Calculated properties

reconstructed clean monoclinic HfO2(001) in which each replaced O then gave way to 2 Br, at 2.8 per nm², recoil ejection of HfBr2 from the surface, kick along the outward normal to the entire HfBr2 group with the ligands it shares with neighbours, 3 Hf–O and 2 Br–Hf surface bonds, Hf 2.47 Å beneath the top atom, cell area 1.06 nm², 0 K; PBEsol on r²SCAN geometries (remark: not checked against measurements); ΔE for removal of neutral HfBr2 to infinity (all atoms frozen): 14.83 eV
H-passivated Si(110) (initially one H per top-layer Si) with HCl added at a coverage of 4.8 nm⁻², recoil ejection of H from the surface, momentum imparted along the outward normal to H lying 0.81 Å below the uppermost atom and held to the surface by 1 H-Si bond, 1.25 nm² surface cell at 0 K; r2SCAN (remark: this method missed its lab check on differences between elements' cohesive energies); frozen-geometry removal energy E_rem of neutral H: 3.80 eV
initially clean Mo(100) with 5.1 F atoms added per nm², recoil ejection of Mo from the surface, Mo given momentum along the outward surface normal, 9 Mo-Mo and 1 Mo-F bonds to the rest of the surface, Δz = 1.48 Å below the highest atom, 0.79 nm² cell, 0 K; r2SCAN (remark: this method missed its lab check on differences between elements' cohesive energies; r2SCAN probably overstates the slab's magnetism); frozen-geometry removal energy E_rem of neutral Mo: 6.80 eV